| Crystal | System | Functional | Remark | Result |
|---|---|---|---|---|
| post-reaction complex of the ligand exchange HfF$_4$ + In(CH$_3$)$_3$ → Hf(CH$_3$)F$_3$ + In(CH$_3$)$_2$F in the gas phase | multiplicity: singlet | PBE0-D3(BJ)//ωB97X-D3(BJ) | not checked against measurements | enthalpy at 298 K relative to the separated reactants -65.7 kJ/mol |
| AbA AbA MoSSe bilayer, upper layer Se-Mo-S and lower layer S-Mo-Se (bottom to top) | anion sites in capitals, lowest plane first, at a biaxial strain of +4% | optB86b-vdW | not checked against measurements; sensitive to the choice of valence shells | energy relative to AbA BcB stacking 79.12 meV per unit cell; interlayer spacing between the facing atomic planes 3.803 Å |
| ScF3(100) at its sixfold site | reaction Sc* + 3 F* + 2 HCOOH(g) → Sc vacancy + ScF(HCOO)2(g) + 2 HF(g) at a top Sc atom (originally bonded to 6 F), 1.62 nm² cell | HSE06-D3(BJ)//r2SCAN+rVV10 | r2SCAN+rVV10 missed its lab check on which materials etch; includes a rearrangement of the surface; the vacancy's form may be peculiar to r2SCAN+rVV10 | overall reaction energy per atom removed 4.61 eV |
| rutile TiO$_2$ | Co$_{\mathrm{Ti}}$ defect, net spin moment: 1 μB for charge 0, 2 μB for charge -1, metastable defect configuration for charge -1 | DD-r2SCAN | the same atoms are lower as another defect; a lower electronic state was found; depends on the cell's size; the host also self-traps holes; such values missed their lab check | vertical photoionization energy (hole release from charge 0) 1.96 eV |